coplanar W_Se–V_Se defect pair in 2D 2H-WSe2 (free-standing monolayer) / HSE06 (remark: such values missed their lab check) / transition level above valence band (0/-1) 1.59 eV / transition level below conduction band (0/-1) 0.48 eV / transition level relative to the vacuum level (0/-1) -3.88 eV